First-principles data

Within DFT (LDA), MgS (P63mc) is found to have a calculated minimum vertical band gap of 3.358 eV.

Within DFT-PBEsol, FeTiSr2O6 (Fm-3m) is found to have a magnetization M of 0.2 μB/atom.

Within PBEsol+SOC, SnSi3 (R-3m) is found to have an average DOS within approximately ±0.2 eV of the Fermi level of 0.516 states/eV per atom and an average v_F of 7.925 10⁵ m/s.

Within DFT-PBE, SnFe5Tb (Pnma) is found to have a cell volume per atom of 15 Å3/atom.

tetragonal BiOCl (P4/nmm) (-2% uniaxial strain along [001]) was studied in DFT (LDA), where its elastic strain energy equals 1.260 meV atom⁻¹ and its uniaxial stress σ (positive in tension) equals -1.157 GPa.

Within GFN1-xTB (tight binding), Al3Ga4As7 (R3m) (R3m order with 14% unlike pairs) is found to have a frequency of the lowest Γ-point optical mode (negative values denote imaginary frequencies) of 29.60 1/cm.

GeSi2 (P-3m1) was studied in PBE0, where its calculated band gap E_g equals 1.9 eV.

Within MS2, MoTaTi2Si4 (Pmm2) is found to have a ΔE_f of -0.3 eV per atom.

Pb2SeTe (R-3m) was studied in SevenNet-0 (machine-learned potential), where its G_VRH equals 20.64 GPa, its Young's modulus (Voigt–Reuss–Hill average) equals 53.13 GPa, its elastic modulus C11 equals 66.48 GPa, its elastic modulus C12 equals 23.62 GPa, its elastic modulus C13 equals 33.60 GPa and its elastic modulus C33 equals 59.56 GPa.

Within PET-MAD-S 1.6 (machine-learned potential), MoReO6 (Cmmm) (+1.5% biaxial strain in the (100) plane) is found to have an elastic strain energy of 8.752 meV atom⁻¹ and a mean in-plane stress (negative in compression) of 6.245 GPa.

Nb4Cu2O11 (C2/m) was studied in r2SCAN+rVV10 (remark: doubtful), where its reciprocal of the direction-averaged inverse hole effective mass equals 3.139 m₀.

SiGeO4 (P-421m) was studied in DFT-PBE, where its static dielectric constant κ equals 14.

MgZn3O4 (P3m1) was studied in DFT-PBE, where its ΔE_f equals -1.7 eV per atom.

Y2GeSiO7 (Cm) (+1% biaxial strain in the (010) plane, other dimensions held) was studied in HSE06@PBE, where its calculated minimum vertical band gap equals 6.066 eV.

Zr3SiO8 (Pmmm) was studied in DFT-PBEsol, where its cell volume per atom equals 10 Å3/atom.

B1 InN was studied in rVV10, where its G_VRH equals 91.78 GPa, its Young's modulus (Voigt–Reuss–Hill average) equals 228.9 GPa, its elastic modulus C11 equals 239.2 GPa, its elastic modulus C12 equals 106.4 GPa, its elastic modulus C44 equals 114.0 GPa and its ν (Hill average) equals 0.247.